DFT results

crystal & symmetry & functional & result \\
\hline
F$_6$K$_3$NaRb$_2$ & C2/m & DFT-r2SCAN & electron effective mass m$_n$* (density of states) 0.53 mₑ; effective density of states in the conduction band at room temperature 9.7e+18 cm^-3; CB1–CB2 separation 2.45 eV; effective mass of holes 14 mₑ; hole density-of-states effective mass 31 mₑ; effective density of states for holes at room temperature 4.3e+21 cm^-3 \\
La$_4$MnSe$_7$ & Cm & r2SCAN+rVV10 & La 5d orbital occupancy per atom 1.8; La 4f orbital occupancy per atom 0.2; mean energy of the filled lanthanum 4f states measured from the valence band edge -1.36 eV; Mn 3d orbital occupancy per atom 5.3; mean energy of the filled manganese 3d states measured from the valence band edge -2.72 eV; Se 4p orbital occupancy per atom 4.7 \\
BiLa$_2$Sn & Cmcm & r2SCAN+rVV10 & unscreened Drude plasma energy 2.00 eV; lowest principal unscreened plasma frequency 1.60 eV; lowest-energy plasmon 12.43 eV; fraction of incident sunlight absorbed by an opaque specimen 57 %; fraction of daylight transmitted by a 10-nm-thick film 33 %; hyperbolic bandwidth 0.00 eV \\
BiPdSr & Pnma & r2SCAN+rVV10 & partial DOS of Sr 4d states at E$_F$ per eV and Sr atom 0.40; partial DOS of Pd 4d states at E$_F$ per eV and Pd atom 0.42; partial DOS of Bi 6s states at E$_F$ per eV and Bi atom 0.035; partial DOS of Bi 6p states at E$_F$ per eV and Bi atom 0.72 \\